With PBEsol, we obtain for wurtzite-structure GaN containing 16.7 at.% magnesium and 16.7 at.% zirconium relative to total cations ((0001) film at 0% biaxial strain, one quasi-random Ga32Mg8Zr8N48 cell, uniform polarization reversal through the layered hexagonal structure) (remark: not checked against measurements) a ΔEsw (switching barrier) of 314.3 meV per formula unit, an E_reversed − E_initial (dopants fixed in place) of -1.2 meV per formula unit and a spontaneous polarization Ps (half the switched charge along c) of 118.8 μC/cm2. Calculations on a single nickel adatom on aluminum (111) subjected to 1.5% in-plane biaxial compression with PBEsol (remark: not checked against measurements) yield an adatom migration barrier for hopping in the most favorable direction of 0.083 eV and an E_exch, barrier for swapping with a top-layer atom of 0.492 eV. Calculations on the C interstitial near the Al2O3/4H-SiC(0001) interface (1.7 Å into the 4H-SiC from interface 2, the C face, (000-1), of 4H-SiC against Al2O3, bonded to 2 C at charge +2, bonded to 2 C + 1 Si at charge -2) with TASK (remark: one site in one model; includes a wider rearrangement of the stack; the defect moves or rebonds away from this site; not converged with the cell's size; the same calculation in HSE06 missed its lab check) yield an ε(+2/0) − E_VBM, 4H-SiC of 1.11 eV, an ε(0/-1) − E_VBM, 4H-SiC of 1.43 eV and an ε(-1/-2) − E_VBM, 4H-SiC of 2.33 eV. With BEEF-vdW on rescaled rev-vdW-DF2 geometries, we obtain for substitutional Ga on the Ta site 3.7 Å below the N-terminated ε-TaN(10-11) surface (remark: the same calculation in rev-vdW-DF2 missed its lab check on pure metals) a substitution energy of Ga for Ta (Ga referenced to gas-phase GaH3 minus 3/2 H2, Ta to solid Ta) of 2.86 eV. With ωB97M-V//ωB97X-D3(BJ), we obtain for gaseous ScH(OiPr)2 (name: hydridodiisopropoxoscandium) a Sc 3d character of the added electron's orbital in the geometry-optimised anion of 38 %, a Sc 4s character of the added electron's orbital in the geometry-optimised anion of 31 %, an added-electron orbital character not attributable to occupied free-atom shells (geometry-optimized anion) of 27 % and an rms radius of the added electron's orbital at the anion equilibrium geometry of 2.3 Å. Calculations on the etch step (*O)3SiF + H2O(g) → (*O)2SiF(OH) + *OH (H2O breaking the Si-O back bond) on hydroxylated α-quartz SiO2(10-10) with 7.6 vicinal silanols nm⁻² (1.31 nm² cell) with transition-state theory on RPBE//r2SCAN+rVV10 (remark: r2SCAN+rVV10 missed its lab check on barriers) yield a log10 of the reaction rate per free site in s⁻¹ from the gas phase at 1 Torr and 250 °C of -12.0, a log10 of the reaction rate per free site in s⁻¹ from the gas phase at 1 Torr and 600 °C of -6.6, a log10 k (k in s⁻¹, reaction from the adsorbed state, 25 °C) of -16.2, a log10 k (k in s⁻¹, reaction from the adsorbed state, 250 °C) of -4.1 and a log10 k (k in s⁻¹, reaction from the adsorbed state, 600 °C) of 2.3. Calculations on a Ga atom (bonded to 5 O; to 4 O without the defect; 2.72 Å from the defect) at interstitial H (charge +1; as a hydroxyl; nearest metals Ga at 2.4 Å, Ga at 2.7 Å, Ga at 2.7 Å, Ga at 3.4 Å and In at 3.5 Å) in a-InGaZnO (In:Ga:Zn = 2:3:1) with r2SCAN (remark: not checked against measurements; a learned potential made the glass; without the cell's charged background, about 0.2 eV higher per unit of positive charge; with the core hole its sign may differ) yield a Ga 1s binding energy shift in the initial-state approximation, relative to the Ga mean in the pristine film of 0.34 eV and a change in the atom's initial-state Ga 1s binding energy on introducing the defect of 0.23 eV. With r2SCAN+rVV10, we obtain for (0001)-oriented wurtzite Al0.67Sc0.33N between short-circuited titanium-terminated TiN(111) electrodes (8 cation planes thick, ordered alloy with zigzag chains of the rarer cation, rock-salt TiN strained to fit the film, abrupt single-domain model, with Pt in place of the metal of the electrode's first plane at its top interface, polarized toward the top interface, at the interface that the polarization points away from) (remark: not checked against measurements; the electrode is strained by up to 5.6%; an electrode reconstructed) an areal density of Sc(film)–Ti(electrode) contacts of 14.5 per nm², a shortest distance from a film scandium atom to an electrode titanium atom of 2.70 Å and an average Sc(film)–Ti(electrode) bond length of 3.19 Å. With r2SCAN, we obtain for the bound S–vacancy pair, with the vacancy on the Si site, in IrSi [Pnma] (S next to 6 Ir and 2 Si, including the vacancy's formation, S taken from H2S with release of H2, removed Si referred to the pure element) (remark: not checked against measurements) a solution energy without ZPE correction of 2.09 eV and a heat of solution with zero-point correction of 2.01 eV. With r2SCAN, we obtain for Mg on Ga's site next to Si on Ga's site in zinc-blende GaP [F-43m] (charge 0, Cs symmetry, local vibrational mode: the 4th highest of 4 found about its light atoms, in a phonon gap) (remark: its lab check passed, but had no case like this) a harmonic frequency ω of 273 1/cm and a harmonic frequency with the defect's ²⁸Si replaced by ³⁰Si of 272 1/cm. Calculations on the reaction Al-O + H2 → Al-H + H-O of one molecule with one Al-O bond in a-Al2SiO5 (at one 1.76 Å bond picked as typical, with the attacked Al bonded to 4 O, and the leaving O to 3 Al at angles of 114° and 128° to the bond) with PBE0-D3(BJ) on r2SCAN+rVV10 geometries (remark: the same calculation in r2SCAN+rVV10 missed its lab check on reaction energies; a learned potential made the glass; the search is unsure in glasses with a metal; the attacked bond doesn't fully break) yield a ΔrE relative to the infinitely separated molecule and glass, negative if exoergic of 1.95 eV. With r2SCAN+rVV10, we obtain for a polar tetragonal (P4mm) PbTiO3(001) slab between the (001) faces of two short-circuited aluminum electrodes (16 cation planes thick, ending in TiO2 below and PbO above, fcc Al strained to fit the film, abrupt single-domain model, polarized away from the top interface) (remark: not checked against measurements; an electrode reconstructed; sensitive to the k-mesh; carriers spilled into the film in r2SCAN+rVV10, so barriers and fields reflect a pinned band edge, not the interface) an out-of-plane electric field in the film (negative when opposite to the polarization) of -2.6 MV/cm. With harmonic transition-state theory on r2SCAN+rVV10//rev-vdW-DF2, we obtain for the surface reaction CH3C* → CH3* + C* on HfSi(210) terminated by silicon (axes b < c < a) (remark: the same calculation in rev-vdW-DF2 missed its lab check on barriers; the surface itself rearranges) a log₁₀(k_−1/s⁻¹), reverse step, per site with θ = 1 for each reacting adsorbate, T = 300 °C of 4.2. Calculations on an Al atom occupying a C lattice site in 4H-SiC (on the quasi-cubic site of C, net spin 2 μB at charge +3 and 1 μB at charge +2) with DD-r2SCAN (remark: the spin is unsure; the same atoms are lower as another defect; such values missed their lab check) yield an energy released on relaxing charge state +3 from the equilibrium geometry of charge state +2 to its own of 0.45 eV, an electron–phonon coupling strength (Huang–Rhys factor) in charge state +3, from the geometry of charge state +2 of 8.5, an effective phonon energy ħΩ in charge state +3, along the +3/+2 configuration coordinate of 46 meV, an energy released on relaxing charge state +2 from the equilibrium geometry of charge state +3 to its own of 0.48 eV, an electron–phonon coupling strength (Huang–Rhys factor) in charge state +2, from the geometry of charge state +3 of 8.6 and an effective phonon energy ħΩ in charge state +2, along the +3/+2 configuration coordinate of 50 meV. With r2SCAN, we obtain for C_As substitutional defect at a 90° Shockley partial with B core in BAs [F-43m] (Burgers vector 1/6⟨112⟩, line along ⟨110⟩, glide plane (111), core structure: glide set, with the double-period reconstruction, one defect per 13.5 Å of line) (remark: this method missed its lab check in Si; includes the potential of a charged line, which depends on the cell) a defect–dislocation binding energy at EF = EV + 0.11 eV, positive for attraction of 0.39 eV and a defect–dislocation binding energy at EF = EV + 0.54 eV, positive for attraction of 0.39 eV. With PBEsol ΔSCF on r2SCAN+rVV10 geometries, we obtain for a C atom (in C4H12NSi; bonded to 2 H, N and C; one of 2 alike) of the adsorbed product of the step O-H* + SiH2(NEt2)2 → O-SiH2(NEt2)* + HNEt2 on chlorinated α-Al2O3(0001), with 5.1 terminal Cl and 5.1 bridging OH per nm² (coverage 0.73 per nm²) (remark: not checked against measurements; the product may have lower forms) a core-level C 1s binding-energy shift relative to C bonded to 2 H, N and C in gaseous SiH2(NEt2)2 of 0.48 eV. Calculations on an O atom (neighbours Zn at 1.95 Å (which has 4 O), In at 2.10 Å (5 O), In at 2.16 Å (6 O), In at 2.28 Å (6 O)) in amorphous indium zinc oxide with an atomic In:Zn ratio of 2:1 (defect-free, quenched sample 3, 1 eV broadening, energy scale calibrated to ZnO's measured peak) with r2SCAN with half a core hole (remark: not checked against measurements; a learned potential made the glass) yield a σ_peak (O K-edge absorption, 1st of 2 peaks) of 0.86 Mb and an O K-edge XANES peak height (absolute cross section, 2nd of 2 peaks) of 1.14 Mb. With HSE06, we obtain for a N–Ga defect pair (N_i–Ga_Al) in AlN (charge +2, spin 1/2, about C1 symmetry, nucleus: Al with 4 N at 1.83 to 1.95 Å, 2.79 Å from the atom with the most spin) a quadrupole coupling constant CQ(²⁷Al) of 18.3 MHz, an asymmetry of the EFG tensor of 0.13, a spin-up minus spin-down electron count in the atom's Voronoi cell of 0.034 electrons, a l = 0 projected spin population in the atom's PAW sphere of 0.005 electrons, a p contribution to the site's PAW-sphere spin magnetisation of 0.018 electrons and a d-orbital spin population in the atom's PAW sphere of 0.008 electrons. With HSE06 on r2SCAN geometries, we obtain for an O atom (bonded to 2 In and 1 Ga; 3.00 Å from the defect) at an O vacancy (charge +2; the missing O was bonded to 2 In, 1 Ga and 1 Zn; nearest metals In at 2.5 Å, Zn at 2.5 Å, In at 2.6 Å, Ga at 3.1 Å and Ga at 3.1 Å) in a-InGaZnO (In:Ga:Zn = 3:2:1) (remark: such values missed their lab check; a learned potential made the glass) a ¹⁷O quadrupole coupling constant (C_Q) of 6.55 MHz. Calculations on CH3 adsorbed on Al-terminated Al3Ti(110) with 17.1 × 10¹⁴ atoms/cm² of predeposited Al (1.4 nm² cell) with rev-vdW-DF2 yield a shortest C–Al bond length between adsorbate and surface of 2.00 Å and an adsorbate C–H bond length of 1.10 Å. Calculations on the gas-phase proton-transfer reaction Ta(CH3O)5 + HI → Ta(CH3O)4I + CH3OH with ωB97X-D3(BJ) yield a length of the reacting Ta–O bond in the first reactant of 1.92 Å, a Mayer bond order of the first reactant's reacting tantalum–oxygen bond of 1.05, a Ta Hirshfeld charge (first reactant) of 0.87 e, a d(H–I) of the reacting bond in the second reactant of 1.61 Å and a MBO of the reacting H–I bond in reactant 2 of 0.99. With r2SCAN ΔSCF on HSE06 geometries, we obtain for an O atom (bonded to 4 Al at 1.89 to 2.03 Å; 2.3 Å from the defect's centre; 3.1 Å into the amorphous Al2O3 from the interface at the N face (000-1) of Al0.25Ga0.75N) at an O vacancy (charge +2; 1.7 Å into the amorphous Al2O3 from the interface at the N face (000-1) of Al0.25Ga0.75N) in a stack of (0001) Al0.25Ga0.75N capped with Al2O3 (remark: atoms' shifts narrowly missed their lab check; one small model of the interface; the glass has partly ordered; includes a wider rearrangement of the stack) an EB − ⟨EB⟩ for O 1s (average taken inside the amorphous Al2O3 without the defect) of 2.42 eV. With RPBE on r2SCAN geometries, we obtain for a Li atom occupying a Zr lattice site in ZrC [Fm-3m] (remark: not checked against measurements) a defect formation energy of dissolved Li, chemical potentials fixed by bulk Li and bulk Zr of 5.84 eV. With binary-encounter-Bethe (BEB) theory on G0W0 levels//ωB97X-D3(BJ), we obtain for gaseous GeF2Br (name: bromodifluorogermyl radical) (remark: not checked against measurements) a total electron ionization cross section at 100 eV of 8.86 Å², a total electron ionization cross section at 200 eV of 7.30 Å², a total electron ionization cross section at 500 eV of 4.44 Å² and a total electron ionization cross section at 1000 eV of 2.73 Å².